DFT results

[DFT (PBEsol)] bare Si(001)-2×1, band of the umbrella of CH3 bonded to Si (one mode per cell) at the reacting site after the step SiH3CH3(g) → SiH2CH3* + H* (at the two atoms of one dimer (bare Si and bare Si)), A_cell = 2.4 nm² (remark: not checked against measurements; the product may have lower forms): infrared intensity (per cell, field normal to the surface) = 2.2 km/mol
[r²SCAN+rVV10] SiO₂(101) (α-cristobalite, 4.9 single silanols/nm²), band of the wag of SiH2 bonded to two O (mixed with the Si-O stretch of OH bonded to Si; one mode per cell) at the reacting site after the step O-SiH2I* + H2O → O-SiH2(OH)* + HI (earlier: SiH2I2 binds at O-H and loses I as HI), A_cell = 1.6 nm² (remark: not checked against measurements; the product may have lower forms): infrared intensity (per cell, field normal to the surface) = 0.2 km/mol